Calculated properties

We ran r²SCAN on an O atom (neighbours Ga at 1.91 Å (which has 4 O), Ga at 1.97 Å (5 O), In at 2.23 Å (5 O), In at 2.26 Å (5 O); 2.9 Å from the defect) at an O vacancy (charge +2; the missing O was bonded to 2 In and 1 Ga; nearest metals Ga at 1.8 Å, In at 2.5 Å, In at 2.6 Å, In at 2.9 Å and In at 3.4 Å) in amorphous In-Ga oxide (In:Ga = 2:1) (remark: such values missed their lab check; a learned potential made the glass; includes a lasting rearrangement of the glass) and found that its nuclear quadrupole coupling constant C_Q of ¹⁷O is -3.05 MHz and its ηQ is 0.20.
When an O atom (neighbours Zn at 1.85 Å (which has 3 O), Ga at 1.90 Å (4 O), In at 2.12 Å (3 O); 2.68 Å from the defect) at an O vacancy (charge 0; the missing O was bonded to 2 In and 1 Zn; nearest metals In at 2.1 Å, In at 2.2 Å, Zn at 2.5 Å, Zn at 2.8 Å and Zn at 3.6 Å) in amorphous InGaZnO4 with a low mass density of 4.75 g cm⁻³ is calculated with r2SCAN ΔSCF (remark: not checked against measurements; a learned potential made the glass), the oxygen 1s core-level binding energy minus its mean value in the film without defects is 0.34 eV.